{"compound": "near-interface O vacancy with 2 La replacing 2 adjacent Hf, for monoclinic HfO₂(001) on amorphous SiO₂", "system": "at a depth of 0.2 Å in monoclinic HfO₂ from interface 1", "method": "r²SCAN", "remark": "one site in one model; a metastable level in HSE06; the same calculation in HSE06 missed its lab check", "defect level (-1/-2) measured from the valence band edge of monoclinic HfO₂ [eV]": 2.72}